DFT results

## Pt (Fm-3m), open step along [11-2] on the (111) surface, unreconstructed, one layer high, from the vicinal (465) surface with terraces 13.8 Å wide, for the Pt atom with 11 neighbours within 3.32 Å
PBEsol results
outward displacement from the bulk position normal to the vicinal surface: 0.13 angstrom
mean signed deviation of bond lengths from their bulk values: 0.9 %
centre of gravity of the occupied d states referenced to the Fermi energy: -3.02 eV

## β-Ga2O3 (C2/m), Hf on Ga's site next to N on O's site, in its lowest form at each charge
HSE06 results
remark: the pair may not be bound; not checked against measurements
defect relaxation volume in charge state +1 at E_F = E_VBM: 10.2 Å³
relaxation volume in charge state +1 with the Fermi level at the conduction band minimum: 17.6 Å³

## titanium interstitial (Ti_i) in the vicinity of the Si(001)–SiO2 interface (structural model 2), 1.0 Å into the Si from interface 1, bonded to 3 O + 1 Si at charge +2, bonded to 3 O + 1 Si at charge -1
r2SCAN results
remark: one site in one model
trap energy E_T − E_V for the +1/-1 transition, referenced to the Si valence band: 0.60 eV

## an extra Ir atom in amorphous CaMgSi2O6, charge +1, mean over cells' lowest sites
r2SCAN results
remark: this method missed its lab check; a learned potential made the glass
nearest-neighbor distance of Ir: 2.08 angstrom

## HNEt2 adsorbed on Si(111), with one H on each top Si atom, coverage 0.87 per nm², intact
HSE06-D3//r²SCAN+rVV10 results
remark: not checked against measurements
binding energy to the surface (negative if bound): -0.40 eV

## polar orthorhombic (Pca21) ZrO2 with Mg on 3.12% of the cation sites, compensating vacancies on 1.56% of the O sites and uncompensated vacancies on 3.12% of the O sites, stress-free, one quasi-random Zr31MgO61 cell, uniform polarization reversal through the tetragonal structure
r²SCAN+rVV10 results
remark: not checked against measurements
transition-state energy for polarization switching, relative to the initial polar state: 42.5 meV per formula unit
energy of the switched state referenced to the as-built state, dopants staying on the same sites: 19.9 meV per formula unit
P_sp (half the switching charge along c): 49.7 μC cm⁻²

## Al1 As4 In3 (P-43m), Er atom occupying an Al lattice site, ordered alloy, chemical potentials referenced to the elemental phases
HSE06 results
remark: the guest's 4f shell is frozen; not checked against measurements
E_form (E_F at midgap): -0.65 eV
thermodynamically stable charge state at E_F = E_VBM + E_g/2: 0.00 e
formation energy in the 0 charge state with the Fermi level at the valence band maximum: -0.65 eV

## bixbyite In2O3 (Ia-3), Zn on In's site next to a vacancy of In, on the In site with 6 O neighbours at a mean 2.18 Å and the In site with 6 O neighbours at a mean 2.19 Å, net spin 3 μB at charge +1 and 2 μB at charge 0
DD-r²SCAN results
remark: the same atoms are lower as another defect; the spin is unsure; the carrier changes its orbital on the way; from an extrapolated curve; such barriers missed their lab check, and real ones can be far lower
classical electron-capture energy barrier from the crossing of the configuration-coordinate curves, initial charge +1: 0.22 eV

## decomposition of Si3H8* to SiH3SiHSiH3* + H* over Co/Si-terminated CoSi(100) in the presence of coadsorbed CH2CHCH2 (3.4 nm⁻²), lateral cell area: 1.17 nm²
optB88-vdW//rev-vdW-DF2 results
remark: not checked against measurements; the layer rearranges into a higher form than its reference, and a lower one may exist; it may split as it lands
surface reaction energy ΔE, each adsorbate in its own cell: 0.22 eV

## CH3CHOH adsorbed on the (0001) surface of ruthenium precovered with 2.9 tmm per nm², 1.02 nm² cell, tmm: trimethylenemethane
rev-vdW-DF2 results
O–H bond length in the adsorbate: 0.98 angstrom

## HfO2 (Pca21), W on Hf's site, charge -2, spin 1, about C1 symmetry, nucleus: W with 6 O at 2.09 to 2.32 Å and 1 Hf at 2.88 Å, part of the defect and with the most spin
HSE06 results
remark: transition-metal guests' couplings missed their lab check; this charge is never the stable one; the electron may be partly the host's own; the orbital term is left out, and may be large; the isotropic part lacks core polarization; in a test radical the isotropic part was over 25% off the all-electron value
anisotropic ¹⁸³W hyperfine coupling constant b (A∥ = a + 2b): 7.14 MHz

## gaseous Fe(iPr-amd)2, name: bis(N,N'-diisopropylacetamidinato)iron
B2GP-PLYP-D3(BJ)//ωB97X-D3(BJ) results
electronic energy of the triplet state with respect to the quintet state: 0.77 eV

## Cu(CH3C(O)CHC(CH2)O)(P(CH3)3) adsorbed on Al/Cu-terminated θ-CuAl2(101)
optB88-vdW//rev-vdW-DF2 results
remark: the same calculation in rev-vdW-DF2 missed its lab check; some starts fell apart, so it may be short-lived
formation energy E_f with respect to solid copper and gaseous CH4, H2O, PH3 and H2: 4.07 eV

## periclase (MgO), defect pair of a Mg vacancy and an Al atom occupying a Mg lattice site, charge 0, spin 1/2, about Cs symmetry, nucleus: Mg with 6 O at 2.00 to 2.22 Å, 2.22 Å from the atom with the most spin
r²SCAN on HSE06 geometries results
remark: HSE06, which gave the structure, may spread the hole too far; its structure isn't quite that of the measured centre
²⁵Mg NQCC: 3.76 MHz
∫(ρ↑ − ρ↓) dV over the atom's Voronoi cell: 0.006 electrons

## a-InGaZnO (In:Ga:Zn = 2:1:3), In atom (bonded to 6 O; 3.65 Å from the defect) at an O vacancy holding one H (charge +1; as H on metal; the missing O was bonded to 2 In and 1 Ga; nearest metals In at 2.1 Å, In at 2.3 Å, Ga at 2.7 Å, Zn at 3.0 Å and Ga at 3.2 Å)
r2SCAN results
remark: such values missed their lab check, which had only other elements; a learned potential made the glass; includes a lasting rearrangement of the glass
¹¹⁵In quadrupolar coupling constant C_Q: 149 MHz
asymmetry parameter η of the electric field gradient tensor: 0.66

## interstitial F at the Σ3 (111)[1-10] symmetric tilt grain boundary in CsCl-type RuAl, one solute atom per 0.62 nm²
PBEsol results
remark: not checked against measurements; the fracture surfaces are metastable
Rice-Wang strengthening energy per solute atom (positive = strengthening, negative = embrittling), solute left at its as-cleaved site: -2.67 eV

## polar orthorhombic (Pca21) ZrO2 with Ba on 6.25% of the cation sites and Nb on 12.5% of the cation sites, stress-free, one quasi-random Zr26Nb4Ba2O64 cell, single domain, axis 1 the long one and 3 along the polarization as counted from fluorite
PBEsol results
remark: not checked against measurements
elastic stiffness coefficient c44 (Voigt notation): 75 GPa
elastic stiffness coefficient c55 (Voigt notation): 70 GPa
elastic stiffness coefficient c66 (Voigt notation): 96 GPa

## bismuth interstitial in amorphous Ni55W45, geometry-optimized from the largest cavities, site average
r2SCAN results
remark: not checked against measurements; a learned potential made the glass
heat of solution relative to bulk Bi: 2.26 eV

## tungsten interstitial in amorphous Ni50Zr50, geometry-optimized from the largest cavities, site average
r2SCAN results
remark: not checked against measurements; a learned potential made the glass
heat of solution relative to bulk W: 1.19 eV
solution energy at the transition state of the lowest-barrier hop (bulk W reference): 2.43 eV

## hafnon (HfSiO4), defect pair of a Si antisite on the Hf site and a F atom occupying an O lattice site, charge 0, spin 1/2, about C1 symmetry, nucleus: Si with 3 O at 1.70 to 1.75 Å, part of the defect and with the most spin
DD-PBE0 on HSE06 geometries results
remark: the isotropic part lacks core polarization
A_iso(²⁹Si): -2380 MHz
A_dip(²⁹Si) (A∥ = A_iso + 2A_dip): -54.7 MHz

## a-InGaZnO (In:Ga:Zn = 3:2:1), In atom (neighbours O at 2.08, 2.11, 2.13, 2.31 and 2.41 Å; H at 1.94 Å; nearest metal In at 3.12 Å; 1.94 Å from the defect) at an O vacancy holding two H (charge +2; as one H on metal and a hydroxyl; the missing O was bonded to 3 In and 1 Ga; nearest metals In at 2.1 Å, In at 2.2 Å, Ga at 2.4 Å, In at 2.4 Å and Ga at 3.7 Å)
HSE06 ΔSCF on r²SCAN geometries results
remark: not checked against measurements; a learned potential made the glass; without the cell's charged background, about 0.2 eV higher per unit of positive charge
ΔE_B(In 3d) with respect to the pristine-film In average: 0.15 eV

## Pca2_1 Hf0.5Zr0.5O2 (111) slab in vacuum (6 cation layers), polar axis c, Hf and Zr in alternate planes, with 1 × (OH⁻ added on the positive face and H⁺ added on the negative face), doped with 1 La for Hf and 1 interstitial H per 45 Å² cell, dopants in the outermost cation layer at the polarization's negative face
one-shot HSE06 on r²SCAN+rVV10 orbitals and geometries results
remark: not checked against measurements; sensitive to the arrangement of H; the k-mesh can miss a band edge
IE (positive polar face): 7.35 eV
IE of the P⁻ face: 5.70 eV
electron affinity (positive polarization face): 2.39 eV
E_ea (negatively polarised face): 0.74 eV
computed electronic band gap (counting any surface states): 4.96 eV

## amorphous GaZnO_x (Ga/Zn = 2/1), O atom (bonded to 3 Ga; 3.61 Å from the defect) at interstitial H (charge -1; as a hydroxyl; nearest metals Ga at 2.4 Å, Zn at 2.5 Å, Zn at 2.6 Å, Zn at 2.6 Å and Ga at 2.7 Å)
r2SCAN results
remark: not checked against measurements; a learned potential made the glass; metals trap two of the electrons; includes a lasting rearrangement of the glass; without the cell's charged background, about 0.2 eV higher per unit of positive charge; with the core hole its sign may differ
O 1s XPS binding energy shift (initial-state approximation) referenced to the mean of all O sites in the defect-free film: 0.63 eV
initial-state contribution to the O 1s binding energy shift, referenced to the same atom with no defect present: 0.24 eV

## breaking of the Si-Ge bond in a cluster model of SiGe, SiF3-Ge(SiH3)3, on reaction with HF2⁻ in the aqueous phase, 3 extra explicit H2O, [etchant] = 1 M, associative pathway
ωB97M-V/C-PCM//B3LYP-D4 results
remark: this method missed its lab check; the change with temperature is unreliable; the vibrations don't confirm a saddle; ωB97M-V's barriers for Ge and SiGe are far above those from measured etch rates
log10 of the reaction rate per bond in 1/s from the Eyring equation at 80 °C with 1 M etchant: 7.3